Computed values

Within r2SCAN, La3Ru8B6 (110) (Fmmm, No. 69) is found to have a surface energy of 2.01 J/m².
FeRh6In3 (201) (P2_1/m, No. 11) was studied in r2SCAN, where its surface energy equals 1.75 J/m².
CNSF5 (Pnma, No. 62) was studied in r2SCAN+rVV10, where its density equals 2.40 g/cm³, its energy above competing phases equals 445 meV/atom and its cohesive energy equals 3.62 eV/atom.
Within r2SCAN, the (10-12) surface of HfZr2C3 (P-3m1) (slab: large) is found to have an adsorption energy of OH by r2SCAN of -0.25 eV.
Within r2SCAN+rVV10, In2TeS2 (R3m) is found to have a density of 5.14 g/cm³, an energy above competing phases of 65 meV/atom and a cohesive energy of 3.36 eV/atom.
Within r2SCAN, Co2Pd3 (R-3m, No. 166) is found to have a bulk modulus of 175 GPa.
Within r2SCAN, Y4As2O (I4/mmm, No. 139) is found to have a volume of 21.9 Å³ per atom.
Within r2SCAN, Ba15Zr12Ti4SnO48 (01-12) (R3m, No. 160) is found to have a surface energy of 1.06 J/m².
Within r2SCAN, NaLi2In6 (Immm) is found to have a shear modulus of 20 GPa and a Young's modulus of 50 GPa.
Pd3InSnSe2 (R-3m) was studied in r2SCAN+rVV10, where its density equals 8.61 g/cm³, its energy above competing phases equals 106 meV/atom, its cohesive energy equals 4.01 eV/atom and its states at Fermi level equals 0.59 per eV per atom.
Within derived from HSE06, and from the study of self-trapping (r2SCAN, with the carrier's self-interaction removed), with any spin-orbit correction, Mg2V2O7 (P-1) is found to have a calculated band gap, with any spin-orbit shift, less the depth of the self-trapped electron's level of 2.56 eV.
terbium(III) telluride (Fddd, No. 70) was studied in r2SCAN+rVV10, where its energy of formation equals -1.68 eV per atom.